DFT results

Calculations on intermetallic Zr₆RuIn₂ (P6̄2m) with r2SCAN yield a density of 7.383 g/cm^3, an average nearest-neighbor distance of 2.877 Å, an a-axis lattice constant of 8.182 Å, a unit-cell parameter c of 3.406 Å and a mean Ru-site bond distance (CN = 6) of 2.666 Å.
Calculations on scandium aluminum nitride (ScAlN₂) (C2/m) with r2SCAN yield a density of 4.168 g/cm^3, an average nearest-neighbor distance of 2.095 Å, an a-axis lattice constant of 10.06 Å, a cell length b of 3.032 Å, a unit-cell parameter c of 5.292 Å and a conventional unit cell angle β of 99.58 °.
With r2SCAN, we obtain for MgSnSeO₆ (P312) a density of 5.319 g/cm^3, an average nearest-neighbor distance of 1.879 Å, an a-axis lattice constant of 5.032 Å, a unit-cell parameter c of 4.526 Å and a mean Mg-site bond distance (CN = 6) of 2.176 Å.
Calculations on intermetallic Ti₆Mn₃Tl₂In (Cmmm) with r2SCAN yield a density of 8.331 g/cm^3, an average nearest-neighbor distance of 2.670 Å, an a-axis lattice constant of 4.316 Å, a cell length b of 12.96 Å, a unit-cell parameter c of 6.955 Å and an average bond length from In to its 12 closest atoms of 3.013 Å.
Calculations on lanthanum platinum bismuth oxide (LaPtBiO₆) (P312) with r2SCAN yield a density of 8.056 g/cm^3, an average nearest-neighbor distance of 2.066 Å, an a-axis lattice constant of 5.424 Å, a unit-cell parameter c of 5.169 Å and a mean Pt-site bond distance (CN = 6) of 2.002 Å.
Calculations on strontium europium gold phosphide (SrEuAu₂P₂) (Imm2) with PBEsol yield a density of 8.849 g/cm^3, an average nearest-neighbor distance of 2.694 Å, an a-axis lattice constant of 4.262 Å, a cell length b of 16.56 Å, a unit-cell parameter c of 7.399 Å and a mean Eu-site bond distance (CN = 12) of 3.210 Å.
Calculations on intermetallic ScZr₄Cd (Cmmm) with PBEsol yield a density of 6.634 g/cm^3, an average nearest-neighbor distance of 3.040 Å, an a-axis lattice constant of 4.362 Å, a cell length b of 14.16 Å, a unit-cell parameter c of 4.233 Å and a mean Cd-site bond distance (CN = 12) of 3.156 Å.
Calculations on intermetallic HfPtPdAg (I4̄m2) with r2SCAN yield a density of 14.79 g/cm^3, an average nearest-neighbor distance of 2.840 Å, an a-axis lattice constant of 4.097 Å, a unit-cell parameter c of 7.867 Å and a mean Ag-site bond distance (CN = 12) of 2.859 Å.
With r2SCAN+rVV10, we obtain for calcium lead chloride (CaPb₂Cl₆) (C2/m) a density of 4.249 g/cm^3, an average nearest-neighbor distance of 2.777 Å, an a-axis lattice constant of 16.52 Å, a cell length b of 4.243 Å, a unit-cell parameter c of 7.448 Å and a conventional unit cell angle β of 92.28 °.
With r2SCAN, we obtain for Al₂CTe (P4̄m2) a density of 4.283 g/cm^3, an average nearest-neighbor distance of 2.186 Å, an a-axis lattice constant of 3.639 Å, a unit-cell parameter c of 5.669 Å and a mean Te-site bond distance (CN = 4) of 2.654 Å.
With r2SCAN, we obtain for KMg₃ZnPAs₂ (Pmm2) a density of 3.133 g/cm^3, an average nearest-neighbor distance of 2.706 Å, an a-axis lattice constant of 4.242 Å, a cell length b of 4.387 Å, a unit-cell parameter c of 10.20 Å and a mean K-site bond distance (CN = 20) of 3.984 Å.
With r2SCAN, we obtain for barium platinum oxide (BaPtO₃) (Cmcm) a density of 9.204 g/cm^3, an average nearest-neighbor distance of 2.173 Å, an a-axis lattice constant of 3.269 Å, a cell length b of 10.83 Å, a unit-cell parameter c of 7.756 Å and a mean Ba-site bond distance (CN = 8) of 2.695 Å.
With r2SCAN, we obtain for RuRh2Ag (P3m1) a density of 11.85 g/cm^3, an average nearest-neighbor distance of 2.646 Å, an a-axis lattice constant of 2.724 Å, a unit-cell parameter c of 9.050 Å and a mean Rh-site bond distance (CN = 12) of 2.716 Å.
With r2SCAN, we obtain for Pt4Sn3SiS4 (P1) a density of 9.532 g/cm^3, an average nearest-neighbor distance of 2.431 Å, an a-axis lattice constant of 6.061 Å, a cell length b of 6.087 Å, a unit-cell parameter c of 6.105 Å and an average bond length from Si to its 4 closest atoms of 2.391 Å.
Calculations on Ba4RhAsCl2 (P2/m) with r2SCAN yield a density of 4.726 g/cm^3, an average nearest-neighbor distance of 3.174 Å, an a-axis lattice constant of 7.984 Å, a cell length b of 4.617 Å, a unit-cell parameter c of 8.067 Å and a conventional unit cell angle β of 109.4 °.
With r2SCAN, we obtain for strontium lanthanum silver arsenide (SrLaAg₂As₂) (P3̄m1) a density of 6.689 g/cm^3, an average nearest-neighbor distance of 2.829 Å, an a-axis lattice constant of 4.488 Å, a unit-cell parameter c of 8.427 Å and a mean As-site bond distance (CN = 3) of 2.595 Å.